Computed values

We ran DFT (r2SCAN) on CuLaP (P$\bar{6}$m2, No. 187) and found that its ρλ product along the least favorable axis is 23.9 ×10⁻¹⁶ Ω m² and its transport spin polarization is 30 %.
We ran DFT (r2SCAN) on Mn2AlSi (I4/mmm) and found that its reflectivity (450 nm) is 49 %, its reflectivity (550 nm) is 50 %, its reflectivity (633 nm) is 52 % and its reflectivity (650 nm) is 53 %.